With rev-vdW-DF2, we obtain for AlFI* → AlF* + I* on the Al-terminated Ni<sub>2</sub>Al<sub>3</sub>(10-11) surface an Al–I distance in the transition state, breaking bond of 3.02 angstrom, an abs(ν<sub>imag</sub>) at the TS, rigid slab of 7 1/cm, a net adsorbate charge at the transition state from Bader analysis of -0.98 e and a ZPE difference between transition state and initial state of -0.01 eV.